Relaxed structures from a DFT study of Mn on Ga's site at the perfect screw dislocation in GaAs (F-43m)

They can include metastable forms and reference structures, such as a clean host or a free molecule. Learned potentials proposed many of the starting structures, and made any amorphous part.

The defect in the dipole's cell (As288Ga287Mn, charge -1, net moment 5 μB), relaxed in r2SCAN:
576
Lattice="21.2493 -19.6576 2.0034 20.655 19.6576 -2.0062 0 0 16.0337" pbc="T T T"
Ga 30.108 10.235 -0.965
As 13.844 9.347 -0.751
As 27.778 9.464 -0.752
Ga 13.84 6.894 -0.679
As 25.47 6.178 -0.562
Ga 16.158 10.182 -0.599
Ga 23.127 10.26 -0.567
As 16.155 12.634 -0.564
Ga 25.43 13.558 -0.591
As 18.513 6.123 -0.506
Ga 20.825 6.964 -0.488
As 20.813 9.419 -0.53
As 23.115 12.717 -0.506
Ga 18.462 13.479 -0.473
Ga 18.542 3.671 -0.362
As 18.438 15.931 -0.327
Ga 20.735 16.784 -0.294
Ga 40.714 0.396 0.028
As 20.659 19.233 -0.029
Ga 5.787 0.485 0.114
Ga 30.001 0.517 0.228
As 25.696 -3.66 0.379
Ga 14.121 -2.953 0.382
As 5.686 2.925 0.387
Ga 28.012 -2.814 0.453
Ga 35.942 3.631 0.477
Ga 8.001 3.699 0.62
As 11.853 -3.88 0.695
As 33.653 2.785 0.724
As 8.009 6.165 0.732
As 30.407 -6.937 0.828
Ga 11.81 -6.295 0.777
Ga 31.292 6.958 0.921
As 10.337 9.406 0.977
As 31.29 9.418 0.991
As 9.459 -6.966 1.124
Ga 10.329 6.946 1.059
Ga 32.714 -6.109 1.182
As 28.945 6.25 1.221
Ga 12.666 10.188 1.201
As 32.701 -3.622 1.253
As 12.727 2.786 1.329
Ga 28.959 3.824 1.297
Ga 26.619 10.279 1.295
As 15.019 6.093 1.371
Ga 24.308 6.995 1.45
As 17.327 9.377 1.422
As 24.299 9.452 1.421
As 26.617 12.741 1.365
Ga 14.983 13.461 1.424
Ga 7.039 -2.766 1.53
Ga 15.031 3.636 1.518
As 21.994 6.154 1.524
Ga 17.335 6.923 1.474
Ga 19.64 10.217 1.475
As 19.627 12.671 1.525
Ga 21.936 13.514 1.523
As 4.739 -3.639 1.587
Ga 35.035 -2.855 1.58
As 26.666 2.906 1.581
As 10.712 -0.566 1.661
As 19.713 2.85 1.679
Ga 22.017 3.698 1.664
As 21.9 15.967 1.681
As 34.9 -0.419 1.905
Ga 12.945 0.372 1.917
Ga 26.61 0.437 1.902
As 17.502 -0.452 2.022
As 24.34 -0.396 1.981
Ga 2.279 0.438 2.006
Ga 19.796 0.403 1.966
Ga 37.209 0.368 2.033
As 6.957 -0.33 2.096
As 19.999 -16.81 2.303
Ga 22.3 -15.956 2.313
As 22.196 -3.691 2.284
Ga 17.57 -2.903 2.273
Ga 24.499 -2.836 2.318
As 22.281 -13.5 2.449
As 19.922 -6.985 2.443
Ga 22.231 -6.143 2.443
As 15.269 -3.749 2.404
As 37.169 2.819 2.406
Ga 4.53 3.732 2.409
Ga 17.626 -12.734 2.502
Ga 24.591 -12.662 2.518
As 17.622 -10.276 2.55
As 24.592 -10.203 2.546
Ga 19.933 -9.44 2.495
Ga 15.279 -6.203 2.542
As 15.316 -13.562 2.61
As 26.911 -6.903 2.599
As 29.271 -3.621 2.595
Ga 10.611 -2.911 2.615
Ga 26.905 -9.358 2.675
As 9.175 3.015 2.721
Ga 12.965 -9.474 2.768
As 12.968 -7.023 2.778
Ga 29.243 -6.088 2.773
Ga 32.49 3.693 2.767
Ga 30.061 0.602 2.852
As 32.471 6.145 2.875
Ga 30.113 10.252 3.048
Ga 9.075 0.61 3.067
As 11.523 6.111 3.132
As 33.919 -7.019 3.182
Ga 8.289 -6.098 3.192
As 30.144 3.008 3.248
Ga 11.523 3.644 3.228
Ga 31.578 -2.896 3.33
Ga 13.842 6.922 3.331
Ga 27.787 7.009 3.278
As 13.832 9.383 3.258
As 27.785 9.466 3.273
As 8.314 -3.627 3.364
As 25.471 6.187 3.449
Ga 16.154 10.191 3.408
Ga 23.125 10.251 3.442
As 16.147 12.645 3.441
Ga 25.428 13.548 3.41
As 18.507 6.11 3.501
Ga 20.819 6.955 3.518
As 20.811 9.411 3.477
As 23.115 12.707 3.499
Ga 18.457 13.484 3.536
As 36.22 -3.747 3.553
As 16.218 2.811 3.583
Ga 18.531 3.656 3.647
Ga 25.492 3.731 3.566
Ga 38.52 -2.901 3.697
Ga 3.543 -2.833 3.65
As 23.186 2.888 3.688
As 18.429 15.938 3.685
Ga 20.728 16.79 3.72
As 27.933 -0.324 3.87
As 38.471 -0.451 3.96
As 3.386 -0.394 3.992
As 20.957 -0.423 3.995
Ga 16.264 0.373 3.965
Ga 23.235 0.439 3.965
Ga 40.755 0.402 4.011
As 20.645 19.239 4.002
As 13.936 -0.48 4.069
Ga 5.652 0.441 4.077
Ga 33.939 0.364 4.053
As 23.477 -16.771 4.292
Ga 18.817 -15.998 4.341
As 18.737 -3.724 4.292
Ga 21.037 -2.872 4.26
As 31.688 -0.558 4.294
Ga 18.761 -6.178 4.441
As 25.695 -3.636 4.383
Ga 14.077 -2.925 4.39
Ga 27.999 -2.76 4.43
As 5.708 2.909 4.396
As 18.802 -13.539 4.483
As 25.76 -13.472 4.529
Ga 21.111 -12.696 4.463
As 21.105 -10.239 4.501
Ga 23.419 -9.397 4.534
As 16.453 -7.016 4.532
As 23.412 -6.94 4.472
Ga 35.979 3.631 4.472
Ga 16.458 -9.47 4.571
Ga 25.728 -6.095 4.558
Ga 14.145 -12.749 4.659
Ga 28.073 -12.651 4.697
As 14.147 -10.298 4.724
As 28.076 -10.199 4.702
As 11.743 -3.659 4.682
As 33.674 2.787 4.663
Ga 7.995 3.835 4.68
As 30.414 -6.963 4.841
Ga 11.758 -6.144 4.779
As 7.987 6.256 4.755
Ga 30.403 -9.417 4.929
Ga 31.281 6.959 4.931
As 10.339 9.414 4.987
As 31.284 9.417 5.002
As 9.45 -6.941 5.142
Ga 10.333 6.958 5.066
Ga 32.767 -6.288 5.186
As 28.964 6.162 5.241
Ga 12.667 10.186 5.245
As 32.81 -3.874 5.257
Ga 28.967 3.69 5.339
Ga 26.606 10.289 5.302
As 12.72 2.736 5.367
As 15.013 6.074 5.374
As 17.327 9.37 5.423
As 24.294 9.448 5.432
As 26.601 12.741 5.378
Ga 14.985 13.445 5.445
Ga 7.06 -2.809 5.503
Ga 15.028 3.61 5.534
As 21.988 6.156 5.533
Ga 17.33 6.914 5.48
Ga 24.301 6.99 5.461
Ga 19.641 10.214 5.48
As 19.633 12.671 5.527
Ga 21.944 13.517 5.527
As 4.748 -3.656 5.585
Ga 35.082 -2.949 5.579
As 26.646 2.923 5.586
Ga 9.04 0.557 5.673
As 19.711 2.851 5.685
Ga 22.016 3.702 5.669
As 21.915 15.972 5.681
Ga 26.746 0.48 5.847
Ga 19.779 0.401 5.944
As 17.497 -0.459 5.97
As 35.143 -0.503 5.952
As 6.833 -0.388 6.026
As 24.438 -0.379 5.979
Ga 37.384 0.373 6.026
Ga 12.85 0.331 6.133
Ga 2.28 0.438 6.055
As 20.008 -16.807 6.305
Ga 22.307 -15.96 6.317
As 22.209 -3.681 6.299
Ga 17.56 -2.907 6.268
Ga 24.514 -2.822 6.333
As 15.261 -3.758 6.386
As 37.194 2.81 6.404
Ga 4.528 3.73 6.392
As 22.286 -13.504 6.456
Ga 17.627 -12.734 6.512
Ga 24.596 -12.662 6.528
Ga 19.936 -9.437 6.506
As 19.927 -6.98 6.456
Ga 15.276 -6.211 6.538
Ga 22.239 -6.137 6.454
As 15.315 -13.565 6.626
As 17.623 -10.275 6.563
As 24.589 -10.208 6.554
As 26.901 -6.927 6.601
As 29.225 -3.651 6.573
Ga 12.96 -9.476 6.745
Ga 26.907 -9.384 6.678
As 12.958 -7.021 6.727
As 9.169 2.871 6.654
Ga 29.222 -6.107 6.771
Ga 10.609 -3.012 6.829
Ga 32.444 3.636 6.794
As 31.648 -0.585 6.893
As 32.459 6.106 6.867
Ga 31.567 -3.011 7.142
As 10.695 -0.587 7.085
As 11.507 6.103 7.136
Ga 30.105 10.24 7.059
Ga 8.268 -6.105 7.215
Ga 11.478 3.642 7.203
As 33.916 -7.022 7.256
As 30.124 2.875 7.331
Ga 13.84 6.89 7.337
Ga 27.777 7.016 7.252
As 13.844 9.341 7.265
As 27.777 9.465 7.266
As 8.271 -3.648 7.406
Ga 16.16 10.172 7.414
As 16.16 12.623 7.446
Ga 25.431 13.558 7.427
As 18.512 6.123 7.511
As 25.469 6.179 7.456
Ga 20.824 6.963 7.53
As 20.812 9.419 7.488
Ga 23.127 10.259 7.451
As 23.116 12.716 7.512
Ga 18.466 13.473 7.542
As 36.219 -3.763 7.593
As 16.241 2.818 7.599
Ga 25.489 3.723 7.6
Ga 38.516 -2.909 7.719
Ga 3.562 -2.826 7.651
As 23.179 2.887 7.693
Ga 18.542 3.671 7.655
As 18.444 15.925 7.689
Ga 20.741 16.781 7.721
As 27.78 -0.392 7.949
Ga 33.803 0.322 7.864
Ga 23.23 0.436 7.935
As 38.457 -0.463 8.025
As 3.491 -0.383 8.008
As 20.933 -0.419 7.987
Ga 16.427 0.382 7.97
Ga 40.734 0.398 8.048
As 20.667 19.23 7.99
As 14.186 -0.502 8.057
Ga 5.791 0.484 8.131
As 23.473 -16.768 8.306
Ga 18.834 -15.993 8.348
As 18.721 -3.72 8.297
Ga 21.023 -2.868 8.262
Ga 29.988 0.558 8.3
Ga 18.75 -6.176 8.448
As 25.697 -3.657 8.395
Ga 14.121 -2.952 8.4
As 5.686 2.923 8.405
As 18.807 -13.539 8.49
As 25.763 -13.472 8.541
Ga 21.115 -12.698 8.468
As 21.106 -10.243 8.509
Ga 23.419 -9.403 8.543
As 16.439 -7.014 8.542
As 23.409 -6.948 8.482
Ga 28.013 -2.813 8.474
Ga 35.976 3.599 8.466
Ga 16.445 -9.472 8.58
Ga 25.724 -6.111 8.566
As 33.668 2.728 8.642
Ga 8.001 3.697 8.637
Ga 14.129 -12.749 8.667
Ga 28.07 -12.631 8.742
As 14.123 -10.283 8.731
As 28.075 -10.182 8.728
As 11.852 -3.879 8.714
As 8.008 6.162 8.749
As 30.404 -6.948 8.845
Ga 11.81 -6.294 8.797
Ga 30.409 -9.41 8.941
Ga 31.292 6.948 8.938
As 10.335 9.4 8.994
As 31.291 9.41 9.01
As 9.458 -6.963 9.146
Ga 10.328 6.941 9.076
Ga 32.715 -6.148 9.203
As 28.942 6.253 9.238
Ga 12.666 10.174 9.22
As 32.702 -3.669 9.285
As 12.726 2.787 9.347
Ga 28.959 3.829 9.311
Ga 26.618 10.278 9.313
As 15.018 6.093 9.389
As 17.325 9.378 9.441
As 24.298 9.452 9.44
As 26.617 12.741 9.384
Ga 14.986 13.436 9.433
Ga 7.04 -2.766 9.548
Ga 15.031 3.636 9.536
As 21.994 6.154 9.542
Ga 17.334 6.923 9.492
Ga 24.307 6.995 9.467
Ga 19.638 10.217 9.492
As 19.626 12.671 9.543
Ga 21.935 13.514 9.541
As 4.74 -3.64 9.605
Ga 35.037 -2.93 9.588
As 26.667 2.903 9.594
As 10.711 -0.565 9.679
As 19.713 2.85 9.696
Ga 22.017 3.698 9.682
As 21.9 15.966 9.7
As 34.89 -0.491 9.916
Ga 12.945 0.372 9.935
Ga 26.608 0.432 9.906
As 17.503 -0.452 10.039
As 24.338 -0.399 9.993
Ga 2.285 0.437 10.024
Ga 19.796 0.403 9.983
Ga 37.215 0.364 10.028
As 6.958 -0.33 10.115
As 20.005 -16.809 10.32
Ga 22.306 -15.956 10.331
As 22.194 -3.694 10.3
Ga 17.57 -2.904 10.291
Ga 24.496 -2.839 10.334
As 15.268 -3.751 10.422
As 37.161 2.806 10.424
Ga 4.529 3.73 10.427
As 22.281 -13.501 10.466
Ga 17.62 -12.749 10.518
Ga 24.591 -12.664 10.536
Ga 19.929 -9.447 10.512
As 19.919 -6.99 10.459
Ga 22.229 -6.146 10.46
As 15.305 -13.589 10.621
As 17.616 -10.289 10.566
As 24.59 -10.206 10.563
As 26.906 -6.909 10.616
Ga 15.278 -6.206 10.56
As 29.259 -3.635 10.609
Ga 10.61 -2.91 10.633
Ga 26.903 -9.363 10.693
As 9.174 3.015 10.739
Ga 12.965 -9.478 10.786
As 12.968 -7.027 10.796
Ga 29.237 -6.101 10.79
Ga 32.485 3.62 10.796
Ga 30.024 0.6 10.885
As 32.477 6.093 10.871
Ga 9.075 0.611 11.086
Ga 30.113 10.249 11.064
As 33.919 -7.036 11.205
Ga 8.288 -6.095 11.211
Ga 11.523 3.644 11.245
As 11.523 6.111 11.151
Ga 31.564 -2.928 11.344
As 30.129 3.001 11.269
Ga 27.785 7.007 11.297
As 13.831 9.382 11.28
As 27.784 9.465 11.29
As 8.314 -3.625 11.383
Ga 13.841 6.922 11.35
Ga 16.153 10.193 11.427
Ga 25.427 13.548 11.428
As 18.506 6.112 11.519
As 25.47 6.185 11.466
Ga 20.819 6.956 11.536
As 20.81 9.411 11.495
Ga 23.123 10.251 11.46
As 16.143 12.647 11.464
As 23.114 12.707 11.518
As 36.231 -3.779 11.562
As 16.218 2.812 11.6
Ga 25.495 3.728 11.583
Ga 18.454 13.486 11.553
Ga 38.522 -2.907 11.709
Ga 3.543 -2.834 11.668
As 23.188 2.887 11.704
Ga 18.531 3.657 11.665
As 18.423 15.939 11.705
Ga 20.722 16.79 11.737
As 27.911 -0.339 11.885
As 38.458 -0.459 11.968
As 3.387 -0.395 12.012
As 20.959 -0.425 12.011
Ga 16.265 0.373 11.982
Ga 23.237 0.437 11.98
Ga 40.744 0.396 12.02
As 20.633 19.239 12.016
As 13.936 -0.481 12.086
Ga 33.915 0.328 12.086
Ga 5.652 0.441 12.095
As 23.476 -16.773 12.312
As 18.736 -3.728 12.309
Ga 21.036 -2.874 12.276
As 31.655 -0.588 12.256
Ga 18.816 -16.008 12.358
As 25.688 -3.642 12.398
Ga 14.077 -2.925 12.407
As 5.707 2.909 12.414
As 18.795 -13.548 12.501
As 25.758 -13.475 12.547
Ga 21.106 -12.703 12.48
As 21.1 -10.244 12.518
As 16.451 -7.023 12.549
As 23.407 -6.945 12.489
Ga 18.759 -6.182 12.458
Ga 27.993 -2.776 12.452
Ga 35.971 3.614 12.504
Ga 16.454 -9.48 12.588
Ga 23.415 -9.403 12.551
Ga 25.722 -6.101 12.575
Ga 14.143 -12.77 12.675
Ga 28.072 -12.655 12.715
As 14.143 -10.314 12.739
As 28.073 -10.204 12.719
As 11.744 -3.66 12.698
As 33.674 2.754 12.702
Ga 7.995 3.836 12.698
Ga 11.758 -6.146 12.795
As 7.987 6.257 12.773
Ga 30.399 -9.422 12.946
As 30.407 -6.972 12.859
Ga 31.286 6.937 12.938
As 10.339 9.416 13.005
As 31.287 9.401 13.01
Ga 10.333 6.96 13.084
As 9.45 -6.944 13.158
Ga 32.759 -6.292 13.202
As 32.806 -3.885 13.27
As 28.965 6.158 13.257
Ga 12.665 10.194 13.264
Ga 26.606 10.288 13.319
As 12.72 2.737 13.385
Ga 28.968 3.689 13.374
As 15.013 6.075 13.393
As 17.325 9.375 13.444
As 24.294 9.447 13.448
As 26.601 12.74 13.395
Ga 7.059 -2.808 13.521
As 21.989 6.155 13.549
Ga 17.33 6.917 13.498
Ga 24.302 6.989 13.478
Ga 19.639 10.217 13.498
As 19.63 12.674 13.546
Ga 14.98 13.46 13.469
Ga 21.941 13.519 13.545
As 4.746 -3.655 13.604
Ga 35.09 -2.966 13.571
As 26.647 2.919 13.604
Ga 15.029 3.611 13.551
Ga 9.04 0.558 13.692
As 19.712 2.85 13.701
Ga 22.017 3.701 13.685
As 21.911 15.975 13.699
Ga 26.743 0.477 13.87
As 35.11 -0.568 13.961
As 17.498 -0.46 13.986
As 6.832 -0.387 14.045
As 24.436 -0.383 13.997
Ga 37.33 0.341 14.03
Ga 19.781 0.4 13.961
Ga 12.85 0.331 14.149
Ga 2.271 0.437 14.07
As 19.995 -16.814 14.328
Ga 22.296 -15.965 14.336
As 22.207 -3.684 14.316
Ga 17.56 -2.908 14.285
As 15.261 -3.76 14.402
Ga 24.512 -2.826 14.351
As 37.164 2.789 14.444
Ga 4.525 3.73 14.408
As 22.281 -13.509 14.473
Ga 17.621 -12.742 14.532
Ga 24.591 -12.667 14.545
Ga 19.932 -9.442 14.524
As 19.925 -6.984 14.473
Ga 22.236 -6.14 14.472
As 15.309 -13.578 14.645
As 17.62 -10.282 14.58
As 24.583 -10.214 14.571
As 26.891 -6.937 14.618
Ga 15.275 -6.214 14.554
As 29.209 -3.67 14.584
Ga 26.901 -9.391 14.694
As 12.958 -7.026 14.742
As 9.17 2.872 14.671
Ga 12.96 -9.482 14.758
Ga 29.21 -6.117 14.788
Ga 10.608 -3.013 14.845
As 31.628 -0.59 14.793
Ga 32.452 3.634 14.874
As 32.458 6.108 14.883
Ga 31.54 -2.984 15.129
As 10.696 -0.587 15.101
Ga 8.268 -6.106 15.23
Ga 11.479 3.643 15.22
As 11.508 6.105 15.153
As 33.912 -7.013 15.275
Ga 27.78 7.015 15.271
As 8.271 -3.648 15.422
As 30.124 2.867 15.358
As 36.205 -3.751 15.619
As 16.242 2.818 15.616
Ga 25.489 3.722 15.618
Ga 38.502 -2.903 15.738
Ga 3.558 -2.825 15.669
As 23.18 2.886 15.71
Mn 33.731 0.392 15.861
As 38.435 -0.458 16.039
As 3.485 -0.382 16.023
As 20.934 -0.42 16.005
As 27.767 -0.393 15.978
Ga 16.427 0.382 15.986
Ga 23.232 0.435 15.955
As 14.186 -0.503 16.073
As 23.469 -16.769 16.322
As 18.722 -3.72 16.314
Ga 21.024 -2.868 16.28
Ga 18.805 -16.007 16.372
As 18.8 -13.547 16.509
Ga 21.108 -12.704 16.485
As 21.103 -10.247 16.526
As 23.407 -6.951 16.5
Ga 18.75 -6.175 16.465
As 25.762 -13.471 16.558
Ga 16.445 -9.471 16.597
Ga 23.416 -9.406 16.56
As 16.439 -7.013 16.558
Ga 25.722 -6.112 16.583
Ga 14.128 -12.747 16.688
As 14.123 -10.281 16.746
As 28.077 -10.179 16.744
Ga 28.07 -12.628 16.759
Ga 30.411 -9.4 16.958
